Simulation summary

r²SCAN+rVV10 predicts that the ligand transfer F* + NbCl5 → Cl* + NbFCl4, which hands Cl to a top Si atom (originally bonded to 3 O and 1 F) on amorphous SiO₂ with 4.1 F/nm² (1.45 nm^2 surface supercell) (remark: one patch of a glass that a learned potential made; the surface is metastable, as it has a lower form) has a length of the Cl–Si bond formed in the reaction, in the product geometry of 2.01 Å.